Calculated properties

[transition-state theory on rev-vdW-DF2//r2SCAN+rVV10] bare (110) face of molybdenum, reaction MoCl5 → MoCl4* + Cl* at a full inhibitor layer of hexafluoroacetylacetone (enol) (bound by Hhfac → C5HO2F6* + ½ H2; 2.6 per nm²), in-plane cell area 1.54 nm², pressure of the gas 10 Pa (remark: not checked against measurements; from a constrained structure, not a true saddle; its electronic state is in doubt; the product can fall back, so it assumes a further step that takes 1 s; the top may be a constrained point on the way into the layer; with estimated vibrations): base-10 logarithm of the per-site net rate in s⁻¹ at 250 °C, assuming no competing reactions = -8.3, base-10 logarithm of the per-site net rate in s⁻¹ at 400 °C, assuming no competing reactions = -9.6, base-10 logarithm of the per-site net rate in s⁻¹ at 550 °C, assuming no competing reactions = -10.4